Calculated properties

[r2SCAN molecular dynamics] molybdenum (110) (clean starting surface, added hydrogen coverage 4.8 nm⁻²), recoil ejection of MoH from the surface, kick along the outward normal to the group MoH as a whole with ligands that it shared with its neighbours, which has 10 Mo-Mo, 1 Mo-H and 2 H-Mo bonds to the surface and whose Mo lies 1.10 Å below the highest atom, 0.84 nm² cell at 0 K (remark: not checked against measurements): outward E_kin of Mo after escape (estimate for 7.958 eV recoil) = 0.09 eV, outward E_kin of Mo after escape (estimate for 12.36 eV recoil) = 4.60 eV